Formula & System & Method & Remark & min. Hf-O bond distance [angstrom] & d_max(Hf–O) [angstrom] & Shortest Hf(surface)–F(adsorbate) bond length [angstrom] & max. Hf-F bond length (substrate-adsorbate) [angstrom] \\
\hline
hydroxylated monoclinic HfO2(-111), with 2.3 terminal OH, 2.3 bridging OH and 2.3 H2O per nm² & surface Hf atom (bonded to 6 O, and to 2 F of the adsorbate; 1.6 Å below the adsorbate-free surface's top heavy atom) beside reacted F2 (split into 2 × F (on Hf)), coverage 0.76 per nm² & r2SCAN+rVV10 & other products may be lower & 2.02 & 2.35 & 1.93 & 2.33 \\